First-principles data

At the DFT-LDA level, PbZn3TeSe2S (Pm) shows an alloy formation enthalpy from the Pm parent compounds PbZn3TeSe3 and PbZn3TeS3 of -8.792 meV per atom and a hole effective mass mh* harmonically averaged over directions of 0.673 m₀.